## FeRb₂Se₂O₆ [R3̄m], Ag incorporated on the Fe sublattice (AgFe), 1 out of 4
r2SCAN+rVV10 results
total spin magnetic moment of the cell: 13 μB
largest local magnetic moment (spin contribution): 3.792 μB

## FeAsO4 [C2], Sn substituting for Fe, 1 in 4
SCAN+rVV10 results
remark: doubtful: it includes the strain energy of another functional's geometry
energy of substitution: 1.12 eV

## LaYCo2 [Amm2], (010) surface, 6.0 Å film
optB86b-vdW results
remark: doubtful: it includes the strain energy of another functional's geometry
surface energy σ: 1.55 J/m2

## Ni₉Pt₃Fe₄ [Cmmm], neutral Fe vacancy (VFe) (next to 8 Ni and 4 Pt), 32-atom cell, chemical potentials of the pure elements
r2SCAN+rVV10 results
remark: doubtful: it includes the strain energy of another functional's geometry
E_f: 1.66 eV